DFT results

Sr3Sn2GeF18 [R32]
functional: DFT-LDA
remark: doubtful: it includes the strain energy of another functional's geometry
energy of mixing from SrSnF6 and SrGeF6 in the P312 structure: 1.282 meV/atom